Calculated properties

formula; theory; shortest bond from adsorbate N to surface Rh [Å]; N-N bond length within the adsorbate [Å]
N2* on Rh(111); rev-vdW-DF2; 1.93; 1.12